Formula; Symmetry; Method; Result
α-FeSO4; Cmcm; r2SCAN+U and HSE06; "frequency ω of the strongest infrared-active mode 1024 1/cm; IR intensity of the most intense mode 1200 km/mol; total infrared absorption intensity 4112 km/mol; frequency of the highest polar LO mode 1246 1/cm"
YTiF6; Immm, No. 71; HSE06; "high-frequency dielectric constant 1.98; refraction index 1.41; linear birefringence 0.002; reflectance R (hν < Eg) 0.029; electronic polarisability 8.41 Å³ per formula unit"